DFT results

With GAM, we obtain for the (10-11) surface of LiSnAs in R-3m (14.4 Å film) an EA of 3.30 eV.

With WC, we obtain for the (10-10) BaTlSb surface in P6_3mc (12.6 Å film) an EA of 2.43 eV.